First-principles data

the study of adsorption in the RPA (on RPBE's orbitals and structures) gives a (111)-oriented surface of cubic Mg2Ir6B in Fm-3m, No. 225 a ΔE_RPA(top − best non-top site) for CO of -0.24 eV. RPBE gives a (0001)-oriented surface of rhombohedral Fe3SnGe in R-3m, No. 166 (slab: large) an energy of oxygen adsorption with the revised Perdew–Burke–Ernzerhof (RPBE) functional of -0.07 eV. r²SCAN predicts that tetragonal ThMgAsN in P4/nmm, No. 129 has a shear modulus of 42 GPa and a tensile modulus of 106 GPa. r²SCAN predicts that triclinic CsPd14AgBS2 in P1, No. 1 has a mass per unit volume of 8.72 g cm⁻³, an energy relative to the most stable decomposition products of 70 meV atom⁻¹, an atomization energy per atom of 4.07 eV/atom and a total DOS at the Fermi energy of 0.73 per eV per atom. r²SCAN+rVV10 predicts that cubic Ba2PdTiO6 in Fm-3m, No. 225 has a calculated band gap E_g of 0.91 eV. HSE gives Li2TiCl6 in R-3 a calculated direct band gap of 3.43 eV. r²SCAN+rVV10 predicts that a (10-11)-oriented surface of rhombohedral LiAlZr6I12 in R-3, No. 148 has a surface energy γ of 0.25 J/m2. r²SCAN predicts that orthorhombic Hf6Ge4Si4SbTe in Pmm2, No. 25 has an E_f of -0.63 eV/atom. r²SCAN gives a (111)-oriented surface of cubic In3GaO6 in Ia-3, No. 206 a surface energy γ of 0.96 J/m2. r²SCAN+U predicts that a (0001)-oriented surface of rhombohedral NiMnAl2O6 in R3, No. 146 (remark: may be polar) has a surface energy γ of 1.72 J/m2. HSE gives monoclinic HfZrO4 (HZO) in P2_1/c, No. 14 a calculated band gap E_g of 5.37 eV. r²SCAN predicts that rhombohedral Ir11Pt2HgSn12Bi2 in R-3m, No. 166 has a mass per unit volume of 13.07 g cm⁻³, an atomization energy per atom of 5.04 eV/atom and a total DOS at the Fermi energy of 0.398 per eV per atom. r²SCAN+rVV10 gives CsSc12In11Ta4Se36 in C2/m an E_f of -1.23 eV/atom. HSEsol gives triclinic Ag15Cd8ZnAlGe7Se32 in P1, No. 1 a net magnetic moment μ of 0.00 μ_B/atom. r²SCAN+rVV10 gives the (010) surface of NbTe2Se2 in C2/c a surface energy γ of 0.25 J/m2. r²SCAN+U gives tetragonal PtTi4O10 in P4_2/mnm, No. 136 an incompressibility of 240 GPa. PBE0 gives Sr16CuHf7O32 in P2/m a calculated band gap E_g of 1.67 eV. the study of doping limits (r²SCAN, against HSE06's band edges) gives orthorhombic HfSn2O6 in Pmmm, No. 47 an E_CBM − E_pin for n-type doping of -1.48 eV. r²SCAN+U predicts that tetragonal NiNb2O6 (nickel niobate) in P4_2/mnm, No. 136 has a net magnetic moment μ of 0.00 μ_B/atom. r²SCAN+rVV10 predicts that a (100)-oriented surface of tetragonal Sc3RuCl4 in I4/m, No. 87 has a surface energy γ of 0.14 J/m2. GGA-PBEsol gives a (001)-oriented surface of tetragonal LiRe2Al in P4mm, No. 99 a surface energy γ of 1.52 J/m2. r²SCAN+rVV10 predicts that a (210)-oriented surface of tetragonal Rh4CuIn5 in P4/m, No. 83 has a surface energy γ of 1.37 J/m2. r²SCAN+rVV10 gives monoclinic K2S11 in C2, No. 5 an E_f of -0.34 eV/atom. HSE predicts that monoclinic GdCrAs30Te16Se32 in Cm, No. 8 has a calculated band gap E_g of 1.01 eV.